r²SCAN+rVV10 predicts that the band of the Si-O stretch of OH bonded to Si (mixed with the antisymmetric Si-O stretch of OH bonded to Si; the higher in wavenumber of 2 such; 3 modes per cell) at the reacting site after the step O-H* + HfCl4 → O-HfCl3* + HCl on α-quartz SiO2(0001) with 9.7 geminal silanols per nm² (supercell cross-section 1.4 nm²) (remark: the product may have lower forms) has an average length of the bonds undergoing the stretching vibration of 1.611 angstrom, an interatomic force constant along the bond axis, from the Cartesian Hessian of 28.5 eV/Å² and a weight of the assigned motion in the band of 50 %.